Crystal; Space group; Case; Functional; Remark; Ionization energy [eV]
Sb4S3Se3; -; 2D form; HSE06; -; 5.61
boron phosphide; -; 2D form; HSE06@PBE; -; 5.34
In2Ga3As5; R3m; (11-20) surface, 8.2 Å film; PBEsol; -; 4.96
W2SSe3; #12; 2D form, 2L; PBE+D3(BJ); -; 5.23
MoWS4; #51; 2D form, 1 monolayer; PBE+D3(BJ); -; 5.78
SnCs2Br2I4; #44; (110) surface plane, slab thickness = 6.9 Å; HSE06@PBE; -; 6.46
ReVSeS3; -; 2D form; LDA; doubtful; 5.45
LiBeBO3; P-1; (010) surface, 11.9 Å film; PBEsol; -; 6.11